Computed values

Task: estimate the rev-vdW-DF2 result for the elementary step TiF4(ads) + Al(ads) → TiF3(ads) + AlF(ads) on Al-terminated Al3Ti(110) at a precoverage of 17.1 Al nm⁻² (1.4 nm² surface supercell) (remark: this method missed its lab check on clean surfaces' barriers; a structure isn't fully relaxed; the surface itself rearranges; the clean surface's value is doubtful; the barrier may be too low, as DFT didn't follow the whole path; DFT didn't follow the whole path; it binds differently on the clean surface).
Answer: change in transition-state energy from the clean surface, with both energies relative to the gas 1.33 eV

Q: What does r²SCAN give for InAs in F-43m ([111] tensile test at a constant confining pressure of 4 GPa, other stresses relaxed, stress and strain measured from the hydrostatically compressed state)?
A: The stiffness of the softest long-wavelength acoustic mode at a tensile strain of 17.5% is 7.9 GPa.